[r²SCAN] amorphous indium-gallium oxide (2:1 In:Ga), In atom (bonded to 6 O at 2.11 to 2.29 Å), non-defective cell, melt-quench realization 6 (remark: such values missed their lab check, which had only other elements; a learned potential made the glass): ¹¹⁵In nuclear quadrupole coupling constant (C_Q) = -205 MHz, quadrupole asymmetry parameter η = 0.50